## PtTa in P4/nmm, #129
WC results
N(E) within ~0.2 eV of E_F: 0.473 states/eV per atom
avg. Fermi velocity v_F: 5.536 10⁵ m/s

## Ta4BN in I-4m2, #119
DFT-PBEsol results
lowest zone-center optical phonon frequency (negative if imaginary): 123.4 cm-1
phonon contribution to the basal-plane electrical resistivity at 300 K: 78.80 micro-ohm cm
c-axis ρ_e-ph at 300 K: 202.3 micro-ohm cm
λ_ep: 0.943
300 K electron mean free path: 1.600 nm

## AlIn2Sc3 in P4/mmm, #123
rMS-RPBEl results
N(E) within ~0.2 eV of E_F: 0.786 states/eV per atom

## TiBaAs2 in P63/mmc, #194, biaxial ε_∥ = +3.6%, (0001) plane
DFT-PBEsol results
lowest zone-center optical phonon frequency (negative if imaginary): 66.04 cm-1

## Ir3Pt3GeSi2 in P-62m, #189
DFT-PBEsol results
remark: without LO-TO splitting
highest optical phonon frequency at Γ: 426 cm-1

## Cs2CrF5 in P4/mmm
HISS results
electron effective mass: 1.28 m_0

## PbTe3 in P4/mmm
DFT-r2SCAN results
atomic volume: 33.7 Å3/atom

## ZnPt3V2 in P4/mmm, #123, -0.75% strain applied along the [001] axis
DFT-PBEsol results
atomic volume: 13.8 Å3/atom